Simulation summary

WTa₂N₃ (P6̄2c, hexagonal) | DFT-HSE06 (remark: without LO-TO splitting) | top optical phonon 694 cm-1
BiAgBaSe₃ (P2₁/m, monoclinic) | DFT-PBEsol | mean electron mass 0.27 m_e
PdRbCsCl₄ (Pmmm, orthorhombic) | DFT-PBEsol | volume 33.8 Å³/atom
AlZnAuTi (Pmmm, orthorhombic) | PET-OMAD-S (machine-learned potential) | shear modulus (Hill average) 51.76 GPa | Young's modulus (Hill average) 136.2 GPa | Poisson's ratio (Hill average) 0.315 | longitudinal speed of sound in a polycrystal 4.587 km/s | transverse speed of sound in a polycrystal 2.382 km/s | elastic Debye temperature 319.4 K